DFT results

monoclinic PdAg<sub>4</sub> in C2/m by r2SCAN meta-GGA -> ω<sub>p</sub> 7.66 eV, root-mean-square Fermi velocity 12.1 ×10⁵ m/s, resistivity–mean free path product (ρλ) 10.3 ×10⁻¹⁶ Ω m², minimum plasma frequency 7.55 eV, largest principal plasma frequency 7.82 eV, resistivity × MFP along the best axis 9.85 ×10⁻¹⁶ Ω m²